| formula | symmetry | functional | result |
|---|---|---|---|
| NiMn2(PO4)3 | No. 5 | r2SCAN+U | mean Bader basin volume (Ni) 10.3 Å³; mean Bader basin volume (Mn) 7.1 Å³; mean Bader basin volume (P) 2.8 Å³; mean Bader basin volume (O) 14.5 Å³ |
| RaUAs2 | R-3m | HSE06 hybrid DFT | theoretical band gap 0.24 eV |